Simulation summary

Calculations on MoCp(CO)2(NO) adsorbed on Mo(321) precovered with 10.8 NH per nm² (slab cell with a surface area of 1.67 nm²) with rev-vdW-DF2 (remark: this method missed its lab check on clean surfaces; the surface itself rearranges; an adsorbed state may be short-lived; it may split as it lands; it binds differently on the clean surface) yield a change in E_ads with respect to the pristine surface (positive = less strongly bound) of 4.65 eV. Calculations on the reaction Ru(cymene)(tmm)* → Ru(tmm)* + cymene* on Ru(0001) precovered with 1.9 tmm per nm² (1.59 nm² cell, cymene: p-cymene, tmm: trimethylenemethane) with rev-vdW-DF2 (remark: this method missed its lab check on clean surfaces' barriers; DFT didn't follow the whole path; it binds differently on the clean surface; the clean surface's value is doubtful) yield a ΔETS relative to the clean surface (gas-phase reference for both) of 1.37 eV. Calculations on Zn2SnO4 (P4122) with Ta at 1.5×10²¹ cm⁻³ on 12.5% of Sn sites (neutral dopants on a regular lattice, r2SCAN cell of the dopant-free crystal, SOC off) with TASK on r²SCAN geometries (remark: not checked against measurements) yield a Fermi level position above the CBM of 1.176 eV. Calculations on a free-standing 0.72 nm thick (10-10) film of Re [P63/mmc] (6 atomic layers, both faces Re-terminated and cut 0.80 Å above the next layer) with DFT (r2SCAN) yield a density of states at the Fermi level of 1.01 states/(eV atom). Calculations on the aqueous cleavage of the Sn-O bond of Sn(OH)3-OIn(OH)2(H2O) (a cluster model of an oxide of In, Ga, Zn or Sn, such as IGZO or ITO) by F⁻ (3 additional explicit water molecules, 1 M etchant, pathway in which the metal first binds the incoming group) with ωB97M-V/SMD//B3LYP-D4 (remark: this method missed its lab check; the change with temperature is unreliable; the metal has fewer neighbors than in many solids, so may react far more easily than its film; the metal may hold too few waters; ωB97M-V's barriers on metals are below measured ones; forms with a further bridge, which can be much lower, were left out) yield a Δ‡G at 80 °C (greatest increase from the reactants or any preceding local minimum) of 59.2 kJ mol⁻¹ and a decadic logarithm of the Eyring–Polanyi rate per bond in s⁻¹ at 80 °C with etchant at 1 mol dm⁻³ of 4.1. With LAK on r²SCAN geometries, we obtain for an O atom (bonded to 4 In; 3.37 Å from the defect) at an O vacancy holding two H (charge +2; as one H on metal and a hydroxyl; the missing O was bonded to 3 In and 1 Ga; nearest metals Ga at 1.8 Å, In at 2.2 Å, In at 2.5 Å, In at 2.8 Å and In at 3.6 Å) in amorphous In-Ga-Zn-O (In:Ga:Zn = 10:1:1) (remark: such values missed their lab check; a learned potential made the glass; includes a lasting rearrangement of the glass) a ¹⁷O NMR quadrupolar coupling parameter C_Q of 0.45 MHz. Calculations on the reaction AlH(Me-amd)* → AlH* + Me-amd* on Al/Cu-terminated η2-CuAl(001) (axes b < c < a) (Me-amd: N,N'-dimethylacetamidinate) with harmonic transition-state theory on RPBE//rev-vdW-DF2 yield a log10 kf(200 °C) in s⁻¹ of 6.0, a log10 kf(300 °C) in s⁻¹ of 7.3, a log10 kf(400 °C) in s⁻¹ of 8.3 and a log₁₀(k_−1/s⁻¹), reverse step, per site with θ = 1 for each reacting adsorbate, T = 300 °C of 4.4. Calculations on the reactant-side complex (gas-phase protolysis, Al(CH3)2Cl + H2O2 → Al(CH3)(OOH)Cl + CH4) (multiplicity: singlet) with ωB97X-D3(BJ) yield a distance between the Al and C atoms whose bond is broken in the reaction of 1.95 Å, an Al-C Mayer bond order (bond broken by the reaction) of 1.08, a distance between the H and O atoms whose bond is broken in the reaction of 0.97 Å, a H-O Mayer bond order (bond broken by the reaction) of 0.93, a r_Al–O (bond formed during the reaction) of 2.02 Å and a Mayer bond order of the new Al–O bond made by the reaction of 0.49. Calculations on the reaction S-S + HBr → S-Br + H-S of one molecule with one S-S bond in GeS2 in non-crystalline form (one 2.05 Å site chosen for a low transition-state energy, attacked S having 1 S and 1 Ge nearest neighbours, leaving S having 1 S and 1 Ge, at an angle of 101° to the bond) with r²SCAN+rVV10 (remark: not checked against measurements; a learned potential made the glass) yield an energy of the molecular precursor state relative to the gas-phase molecule plus the empty glass of -0.46 eV. Calculations on the S adatom on the mixed Si/Ti-terminated TiSi(210) surface (axes b < c < a, 1.0 S atoms/nm², most stable site) with rev-vdW-DF2 yield a largest atomic displacement in the host lattice of 0.22 Å and a deformation energy E_def of the host lattice of 0.20 eV. Calculations on the Si_Al–Hf_Al complex in alpha-Al2O3 (charge -1, spin 1/2, about C3 symmetry, nucleus: Si with 3 O at 1.87 Å, part of the defect and with the most spin) with DD-PBE0 on HSE06 geometries (remark: this charge is never the stable one; the isotropic part lacks core polarization) yield a ²⁹Si isotropic hyperfine coupling constant of -921 MHz and a silicon-29 dipolar hyperfine coupling constant (A∥ − A_iso)/2 of -60.2 MHz. With r²SCAN + harmonic transition-state theory, we obtain for one hydrogen atom introduced into the amorphous W64B20N16 structure (avg. over cells, w/o tunneling) (remark: not checked against measurements; for H in metallic glasses such barriers are mostly above the measured ones; a learned potential made the glass; may be off by several orders of magnitude) a decimal logarithm of diffusivity D in m²·s⁻¹ at T = 25 °C of -22.7, a decimal logarithm of diffusivity D in m²·s⁻¹ at T = 100 °C of -19.4 and a decimal logarithm of diffusivity D in m²·s⁻¹ at T = 400 °C of -13.6. With r²SCAN+rVV10, we obtain for Pt_3 on hydroxylated m-HfO2(-111) (2.3 terminal and 2.3 bridging OH groups per nm²) (most stable flat-lying geometry) a d_min(Pt-Pt) in the cluster of 2.48 Å, a distance to the nearest surface O atom of 2.09 Å, a cluster charge by Bader (QTAIM) partitioning of -0.17 e, a Hirshfeld-partitioned net spin moment on the supported cluster of 0.0 μB and an E_adh, frozen free-cluster reference (positive = bound) of 4.71 eV. With RPBE//rev-vdW-DF2, we obtain for MoOCl4(ads) → MoCl4(ads) + O(ads) on MoSi2(112) (tetragonal, Si termination, I precoverage 5.6 nm⁻²) (slab cell with a surface area of 1.24 nm²) (remark: the surface itself rearranges; the layer rearranges into a higher form than its reference, and a lower one may exist; the barrier may be too high, as the path starts above the reactants' lowest state; the search may have missed a lower arrangement of the layer; the reactant is unbound in this method, so this means little) an activation energy (Ea) relative to the adsorbed reactant state of 2.32 eV. Calculations on the surface reaction H2O2_ads → OOH_ads + H_ads on Ir(111) with 2.9 × 10¹⁴ cm⁻² of preadsorbed CH2CHCH2 (slab cell with a surface area of 1.03 nm²) with harmonic transition-state theory on r²SCAN+rVV10//rev-vdW-DF2 (remark: the same calculation in rev-vdW-DF2 missed its lab check on clean surfaces' barriers; an adsorbed state may be short-lived) yield a log₁₀(k_−1/s⁻¹), reverse step, per site with θ = 1 for each reacting adsorbate, T = 300 °C of 6.3. Calculations on an O atom (bonded to 3 Ga; 2.67 Å from the defect) at an O vacancy holding one H (charge +1; as H on metal; the missing O was bonded to 1 In and 2 Ga; nearest metals Ga at 1.8 Å, In at 1.9 Å, Ga at 2.8 Å, Ga at 3.3 Å and Ga at 3.4 Å) in amorphous In-Ga-Zn oxide (In:Ga:Zn = 2:3:1) with HSE06 on r²SCAN geometries (remark: such values missed their lab check; a learned potential made the glass; the sign means little, as η is near 1) yield a ¹⁷O NMR quadrupolar coupling parameter C_Q of 3.07 MHz. With RPBE//rev-vdW-DF2, we obtain for MoF5* dissociation into MoF4* and F* on Si-terminated Mo3Si(110) with 17.7 preadsorbed Mo atoms per nm² (slab cell with a surface area of 1.35 nm²) (remark: further bonds break past the saddle) a TS energy vs. gas-phase reactant of -4.38 eV. With DFT-PBEsol, we obtain for NaTaO3 with the perovskite structure ((110) epilayer, biaxial strain 0%, SG P-1, pseudocubic a ≤ b, single domain, T = 0 K, const. strain) (remark: the same calculation in r2SCAN+rVV10 missed its lab check; the soft mode is very sensitive to the pseudopotentials) a mean zero-frequency dielectric permittivity ε(0) of 169, a static relative permittivity along the film normal of 170, an εs along a of 169, a static relative permittivity along the b axis of 160 and a static dielectric constant along c of 179. Calculations on the etch step (*N)SiF3 + H2O(g) → *NH + SiF3(OH)(g) (H2O breaking the last Si-N back bond; once the site has reacted with 2 HF) on β-Si3N4(0001) at surface densities of 6.0 F nm⁻² and 6.0 NH nm⁻² (A_cell = 1.50 nm²) with transition-state theory on rev-vdW-DF2//r²SCAN+rVV10 (remark: r2SCAN+rVV10 missed its lab check on barriers) yield a decadic logarithm of the barrier-crossing frequency per vacant site in s⁻¹ from the gas at 1 Torr and 25 °C of -13.3, a decadic logarithm of the barrier-crossing frequency per vacant site in s⁻¹ from the gas at 1 Torr and 250 °C of -6.9, a decadic logarithm of the barrier-crossing frequency per vacant site in s⁻¹ from the gas at 1 Torr and 600 °C of -3.3, a decadic logarithm of the barrier-crossing rate constant in s⁻¹ from the adsorbed state at 25 °C of -10.4, a decadic logarithm of the barrier-crossing rate constant in s⁻¹ from the adsorbed state at 250 °C of -1.3 and a decadic logarithm of the barrier-crossing rate constant in s⁻¹ from the adsorbed state at 600 °C of 3.5. With DFT-PBEsol, we obtain for the band of the bend of OH bonded to Hf and Si (the lower in wavenumber of 2 such; one mode per cell) at the reacting site before the step Hf-O-H* + ZnEt2 → Hf-O-ZnEt* + C2H6 (earlier: HfCl4 binds at O-H and loses Cl as HCl, then H2O replaces the grafted group's Cl with OH, releasing HCl (three times)) on α-cristobalite SiO2(101) slab bearing 4.9 single silanols (≡Si-OH) per square nanometer of surface (1.6 nm² per periodic cell) (remark: not checked against measurements; less sure, as it couples to atoms that were held) an IR intensity per cell from the dynamic dipole normal to the surface of 24 km/mol. With HSE06 on r²SCAN+rVV10 geometries, we obtain for a stack of 6 WSe2 monolayers in AbA BcB AbA CaC BcB CaC order (stacking order: bottom → top, anions: uppercase) (remark: not checked against measurements) a ΔV (electrostatic potential averaged over atomic sites, layer 2 − layer 1, counted from the bottom) of -36.2 mV, a ΔV (electrostatic potential averaged over atomic sites, layer 3 − layer 2, counted from the bottom) of 45.5 mV, a ΔV (electrostatic potential averaged over atomic sites, layer 4 − layer 3, counted from the bottom) of 46.5 mV, a ΔV (electrostatic potential averaged over atomic sites, layer 5 − layer 4, counted from the bottom) of 45.4 mV and a ΔV (electrostatic potential averaged over atomic sites, layer 6 − layer 5, counted from the bottom) of -51.8 mV. Calculations on a Si atom (bonded to 3 O at 1.62 to 1.64 Å and 1 C at 1.96 Å; 1.0 Å from the defect's centre; 1.4 Å into the amorphous SiO2 from the interface at the C face (000-1) of 4H-SiC) at an O vacancy (charge 0; 0.6 Å into the amorphous SiO2 from the interface at the C face (000-1) of 4H-SiC) in a stack of nitrided SiO2 on the polar faces of 4H-SiC with PBEsol ΔSCF on HSE06 geometries (remark: atoms' shifts narrowly missed their lab check; one small model of the interface; a lower structure may be missing; the frozen core made Si's shifts 12% too large in test molecules) yield a Si 2p chemical shift relative to the same atom in the absence of the defect of -0.04 eV, a Si 2p chemical shift due to initial-state effects, relative to the same atom in the defect-free system of 0.35 eV and a final-state (screening) contribution to the Si 2p binding energy shift relative to the same atom in the defect-free structure of -0.39 eV. Calculations on an unsupported (100) thin film of fluorite-structured CeO2 (Fm-3m) with 6 cation layers (HF adsorbed on both faces, 3 per 29 Å² on each) with r²SCAN+rVV10 (remark: the same calculation in HSE06 missed its lab check; some molecules are loosely bound and turn easily; sensitive to the arrangement of H; the k-mesh can miss a band edge) yield an IE from the bulk valence band edge (two-face mean) of 7.69 eV. With DFT (r2SCAN), we obtain for an In atom (with a share of the trapped electrons; neighbours O at 2.15, 2.16, 2.19 and 2.27 Å; nearest metal Ga at 2.65 Å; 1.77 Å from the defect) at an O vacancy holding one H (charge -1; as H on metal; the missing O was bonded to 1 In and 2 Ga; nearest metals Ga at 1.7 Å, In at 1.8 Å, Ga at 2.2 Å, Ga at 3.2 Å and Ga at 3.3 Å) in amorphous indium-gallium oxide (1:5 In:Ga) (remark: a learned potential made the glass; metals trap two of the electrons, and in HSE06 such forms are almost never as stable as charge +1) an excess s-electron population in the atomic sphere over that of the same atom in the absence of the defect of 0.13.